Computed values

crystal	space group	case	theory	surface energy [J/m²]
Heusler Ni2ZrGa	Fm-3m, #225	(110) surface, terminated by Ni2ZrGa over Ni2ZrGa	r²SCAN	1.66
orthorhombic Cs3HgBr5	Pnma, #62	(001) surface, terminated by Br over Br and 2 Cs	r2SCAN+rVV10	0.23
orthorhombic La5Rh4	Pnma, #62	(001) surface, terminated by 2 La over 2 La and Rh	r²SCAN	0.88
tetragonal YZrSb	I4/mmm, #139	(001) surface, terminated by Y over Sb	r2SCAN+rVV10	1.05
half-Heusler TaCoSn	-	(100) surface, terminated by a half layer of Co over TaSn	r²SCAN	2.51
tetragonal ZnHfN2	I41/amd, #141	(100) surface, terminated by ZnHfN2 over ZnHfN2	r²SCAN	1.30
monoclinic MnGa2F6	C2/c, #15	(010) surface, terminated by 2 F over 2 F and 2 Ga	r2SCAN+U	0.40
orthorhombic CeRuB2	Pnma, #62	(100) surface, terminated by Ru over 2 B	r²SCAN	2.31
monoclinic BiSn3Se6	P21/m, #11	(001) surface, terminated by Se over Bi	r2SCAN+rVV10	0.36
botallackite (Cu2(OH)3Cl)	-	(20-1) surface, terminated by 2 O over H	r2SCAN+rVV10	0.48
trigonal Ba3MgNb2O9	P-3m1, #164	(0001) surface, terminated by a half layer of Mg over BaO3	r²SCAN	1.23
2H-GaS	-	(0001) surface, terminated by S over Ga	r2SCAN+rVV10	0.13
hexagonal LaCuSi	P63/mmc, #194	(10-10) surface, terminated by a half layer of La over CuSi	r²SCAN	1.45
orthorhombic Y3Co	Pnma, #62	(010) surface, terminated by Y over YCo	r²SCAN	1.00
InPO4·2H2O	P21/c	(001) surface, ending in H (out of OH2) over OH (out of OH2), O, O, P, InOH, O2H, O2H, InOH, P, O, O and OH2	r²SCAN	0.43
NdAuAl	Pnma	(101) surface, ending in Nd over NdAu	r²SCAN	0.97
PtPb	P63/mmc	(0001) surface, ending in half a plane of Pt over Pb	r²SCAN	1.20
BaZn(CN2)2	Pbca	(010) surface, ending in ZnN2 over C	r²SCAN	0.53
NiGa2O4	Imma	(001) surface, ending in half a plane of Ga2O4 over Ga	r2SCAN+U	1.55
La5Nb2O12	C2/m	(11-2) surface, ending in O over NbO4	r²SCAN	0.70
MgCu2-type SrAl2	-	(100) surface, terminated by a half layer of Al over Sr	r²SCAN	0.84
trigonal SrIrTeO6	P312, #149	(0001) surface, terminated by a half layer of Sr over 3 O	r²SCAN	0.88
trigonal TiVInC	P-3m1, #164	(10-11) surface, terminated by a half layer of Ti over a half layer of C, In, V, a half layer of Ti and C	r²SCAN	1.93
CsCl-type TiCo	-	(111) surface, terminated by a half layer of Co over Ti	r²SCAN	2.71
tetragonal Tl5Se2I	I4/mcm, #140	(101) surface, terminated by a half layer of Tl over Se	r2SCAN+rVV10	0.32
rhombohedral Hf2ZrN2	R-3m, #166	(01-15) surface, terminated by Hf over N	r²SCAN	1.71
orthorhombic BiIn2IrO8	Cmmm, #65	(010) surface, terminated by 2 O over BiIn2IrO4	r²SCAN	0.63
rhombohedral Bi8Se3	R-3m, #166	(10-11) surface, terminated by Bi over Bi and Se	r2SCAN+rVV10	0.69
tetragonal Sc4AsSe4	I4/m, #87	(110) surface, terminated by Se over Sc and Se	r²SCAN	0.95
orthorhombic Ti2MoC3	Pnma, #62	(100) surface, terminated by MoC (out of Ti2MoC3) over Ti2C2 (out of Ti2MoC3), Ti2MoC3 and Ti2MoC3	r²SCAN	2.03
tetragonal HfTi4Bi4	I4/m, #87	(100) surface, terminated by Bi over Ti	r²SCAN	0.64
orthorhombic Y4PtS2	Cmcm, #63	(011) surface, terminated by Y (out of YS) over S (out of YS) and Y	r²SCAN	0.90